DFT results

DFT-PBEsol predicts that P_O (5-fold site) in rhombohedral barium strontium titanium oxide (BaSrTi2O6) [No. 160] (1 in every 18 substituted) has a lattice constant a of 5.667 Å, a lattice constant c of 13.99 Å, a mean distance from the doped site to its 2 nearest neighbours of 2.360 Å and a change in volume per atom of 4.621 %.